α-cristobalite SiO2(101) with 4.9 single silanols per nm², band of the O-H stretch of hydrogen-bonded OH bonded to Si (one mode per cell) at the reacting site after the step O-SiMe3* + MgCp2 → O-Mg(C5H5)* + Si(C5H5)Me3 (earlier: SiMe3(NMe2) binds at O-H and loses NMe2 as HNMe2), 1.6 nm² cell by r2SCAN+rVV10 (remark: such values missed their lab check in r2SCAN+rVV10; the product may have lower forms; rough for a hydrogen-bonded group) → fundamental frequency in the Morse oscillator model 3336 cm^-1